DFT results

When an O atom (neighbours Ga at 1.84 Å (which has 3 O), Ga at 1.89 Å (4 O), In at 2.19 Å (5 O); 2.79 Å from the defect) at an O vacancy (charge +1; the missing O was bonded to 1 In, 1 Ga and 2 Zn; nearest metals Ga at 1.8 Å, In at 2.1 Å, Zn at 2.3 Å, Zn at 2.5 Å and In at 3.6 Å) in amorphous InGaZnO4 generated with a cooling rate of 270 K/ps is calculated with LAK on r2SCAN geometries (remark: a learned potential made the glass; this form is never the stable one in HSE06), the net s spin on the atom (in its PAW sphere) is 0.007 electrons and the net p spin on the atom (in its PAW sphere) is 0.048 electrons.